- K2CdSnO4 (space group I-4): PBEsol reciprocal of the direction-averaged inverse hole effective mass 1.620 m₀, elastic stiffness c11 101.2 GPa, elastic stiffness c12 35.60 GPa, elastic stiffness c13 38.36 GPa, elastic stiffness c33 34.29 GPa